DFT results

We ran r²SCAN on the twin boundary in TaN (WC-type, twin plane (42-61)) and found that its shortest nitrogen-nitrogen distance is 2.70 angstrom, its shortest N–Ta interatomic distance is 1.99 angstrom and its shortest tantalum-tantalum distance is 2.65 angstrom.